Simulation summary

Calculations on Ag<sub>4</sub>AlSr<sub>2</sub>Zn<sub>3</sub> [P-4m2, #115] with r²SCAN yield a nearest neighbours (Ag–Zn) of 2.61 Å, a nearest neighbours (Ag–Al) of 2.65 Å and a nearest neighbours (Sr–Zn) of 3.43 Å.

Calculations on O<sub>24</sub>P<sub>6</sub>Sn<sub>4</sub>Sr [R-3, #148] with r²SCAN shifted to the HSE06 gap yield a refractive index at long wavelengths of 1.63, an electronic permittivity of 2.65, a refractive index at 589 nm of 1.64, a birefringence at long wavelengths of 0.012, a birefringence at 589 nm of 0.012 and a Abbe number of 67.

With r²SCAN, we obtain for F<sub>6</sub>Hg<sub>3</sub>S<sub>2</sub>Zr [P-3m1, #164] an electron mass (in the ab plane) of 0.79 m_e and an electron mass (along c) of 0.74 m_e.

With r²SCAN+rVV10, we obtain for Cl<sub>6</sub>PbSbTl [P-31c, #163] an energy above hull of 76 meV/atom, a cohesive energy of 2.97 eV/atom, a density of 4.21 g/cm³ and a formation energy with spin-orbit coupling of -1.122 eV/atom.

With r²SCAN, we obtain for Ba3Au4Ga4 [Immm] a width of hyperbolic range of 0.00 eV and a mean interband ε2 from 800 to 2500 nm of 39.

With r²SCAN, we obtain for CuKS<sub>3</sub>Ti [P2<sub>1</sub>/m, #11] an electron effective mass of 1.30 electron masses.

With r²SCAN+U, we obtain for F<sub>5</sub>MgMn [P2<sub>1</sub>/c, #14] a field gradient Vzz (Mg) of 0.98 ×10²¹ V/m², a field gradient's asymmetry (Mg) of 0.21, a quadrupole coupling size (Mg) of 4.69 MHz, a highest NQR line (Mg) of 1.40 MHz, a field gradient Vzz (Mn) of -5.53 ×10²¹ V/m² and a field gradient's asymmetry (Mn) of 0.15.

Calculations on AuF<sub>6</sub>P [Fm-3m, #225] with r²SCAN shifted to the HSE06 gap+SOC yield an onset of direct absorption at 10 per μm of 7.64 eV, a direct absorption at 589 nm of 0.00 per μm and an efficiency of an ideal solar cell 0.5 μm thick by direct absorption of 1.4 %.